α-Al2O3 [R-3c], Zn on Al's site next to Zn on Al's site, charge +1, spin 3/2, about C1 symmetry, nucleus: O with 3 Al at 1.89 to 1.96 Å and 1 Zn at 2.14 Å, 2.48 Å from the atom with the most spin by HSE06 (remark: the ground state is unsure) → net p spin on the atom (in its PAW sphere) 0.363 electrons